Simulation summary

[rev-vdW-DF2] α-cristobalite SiO2(101) with a single-silanol density of 4.9 nm⁻², band of the wag of CH2 bonded to C and O (the higher in wavenumber of 2 such; one mode per cell) at the reacting site after the step O-HfCl3* + glycol → O-HfCl2(OCH2CH2OH)* + HCl (earlier: HfCl4 binds at O-H and loses Cl as HCl), cell covering 1.6 square nanometres (remark: such values missed their lab check in r2SCAN+rVV10; the product may have lower forms): harmonic frequency = 1375 cm⁻¹
[PBEsol] β-Si3N4(0001) with NH2 and NH coverages of 6.0 and 6.0 nm⁻², band of the wag of CH2 bonded to two C (mixed with the bend of CH bonded to two C and Ru; C-C stretch of CH bonded to two C and Ru; one mode per cell) at the reacting site after the step N-H* + Ru(EtCp)(dmpd) → N-Ru(EtCp)* + Hdmpd (dmpd = 2,4-dimethylpentadienyl), cell covering 1.5 square nanometres (remark: such values missed their lab check in r2SCAN+rVV10; the product may have lower forms): harmonic frequency = 1291 cm⁻¹
[rev-vdW-DF2] (2×1)-reconstructed Si(100) surface with each dimer atom capped by a single H, band of the umbrella of CH3 bonded to C (mixed with the wag of CH2 bonded to C and N; 7 modes per cell) at the reacting site after the step Si-H* + Hf(NEt2)4 → Si-Hf(NEt2)3* + HNEt2, cell covering 1.2 square nanometres (remark: the product may have lower forms): harmonic vibrational frequency (intensity-weighted average) = 1346 cm⁻¹